InPSSi (Cmc2_1) by hybrid DFT (HSE06) => minimum vertical separation between the two lowest conduction bands near the CBM (HSE06, up to 5 eV) 0.45 eV, limited conduction-band DOS effective mass from HSE06 0.57 mₑ
PoSn5Te4 (R3m) by hybrid DFT (HSE06) => minimum vertical separation between the two lowest conduction bands near the CBM (HSE06, up to 5 eV) 0.37 eV
In3Li2NaS3Se3 (Cm) by hybrid DFT (HSE06) => minimum vertical separation between the two lowest conduction bands near the CBM (HSE06, up to 5 eV) 1.16 eV, limited conduction-band DOS effective mass from HSE06 0.43 mₑ
ScAsSe2S (P63/m), carriers: electrons by hybrid DFT (HSE06) => minimum vertical separation between the two lowest conduction bands near the CBM (HSE06, up to 5 eV) 0.01 eV, limited conduction-band DOS effective mass from HSE06 1.35 mₑ
ScInSe2 (R-3m) by hybrid DFT (HSE06) => minimum vertical separation between the two lowest conduction bands near the CBM (HSE06, up to 5 eV) 0.21 eV, limited conduction-band DOS effective mass from HSE06 1.84 mₑ
Cd2F7Ga (Pnma), carriers: electrons by hybrid DFT (HSE06) => minimum vertical separation between the two lowest conduction bands near the CBM (HSE06, up to 5 eV) 1.86 eV
diarsenic triselenide (As2Se3) (C2), carriers: electrons by hybrid DFT (HSE06) => minimum vertical separation between the two lowest conduction bands near the CBM (HSE06, up to 5 eV) 0.84 eV, limited conduction-band DOS effective mass from HSE06 0.65 mₑ
TiSeS2 (P21/m), carriers: electrons by hybrid DFT (HSE06) => minimum vertical separation between the two lowest conduction bands near the CBM (HSE06, up to 5 eV) 0.31 eV, limited conduction-band DOS effective mass from HSE06 0.78 mₑ
In5S9Sc (P6_3cm), carriers: electrons by hybrid DFT (HSE06) => minimum vertical separation between the two lowest conduction bands near the CBM (HSE06, up to 5 eV) 0.00 eV, limited conduction-band DOS effective mass from HSE06 1.57 mₑ
Ga2Ge2HgSe2Si4 (P-3m1) by hybrid DFT (HSE06) => minimum vertical separation between the two lowest conduction bands near the CBM (HSE06, up to 5 eV) 0.15 eV, limited conduction-band DOS effective mass from HSE06 0.15 mₑ
P2Si3Zn (I-4m2) by hybrid DFT (HSE06) => minimum vertical separation between the two lowest conduction bands near the CBM (HSE06, up to 5 eV) 0.80 eV
BeP2Sn (P-4m2) by hybrid DFT (HSE06) => minimum vertical separation between the two lowest conduction bands near the CBM (HSE06, up to 5 eV) 0.66 eV
HgTe (Pnma), carriers: electrons by hybrid DFT (HSE06) => minimum vertical separation between the two lowest conduction bands near the CBM (HSE06, up to 5 eV) 0.03 eV
KNbSe2 (P6_3/mmc) by hybrid DFT (HSE06) => minimum vertical separation between the two lowest conduction bands near the CBM (HSE06, up to 5 eV) 0.02 eV, limited conduction-band DOS effective mass from HSE06 2.11 mₑ
chalcopyrite ZnSiP2 (I-42d) by hybrid DFT (HSE06) => minimum vertical separation between the two lowest conduction bands near the CBM (HSE06, up to 5 eV) 0.44 eV
zinc germanium dinitride (ZnGeN2) (Pmc2_1) by hybrid DFT (HSE06) => minimum vertical separation between the two lowest conduction bands near the CBM (HSE06, up to 5 eV) 2.04 eV